orthorhombic Na₂CuO₂ (No. 71); r²SCAN+U; bulk elastic modulus: 74 GPa
orthorhombic Tl₂RuO₄ (No. 62); r²SCAN+U; bulk elastic modulus: 24 GPa